crystal, functional, hole barrier from ZnF2 into Ge [eV], electron barrier from Ge into ZnF2 [eV]
"P42/mnm ZnF2(110) on Fd-3m Ge(110), fit 2", r2SCAN+rVV10 with HSE06 band edges, -4.63, 0.856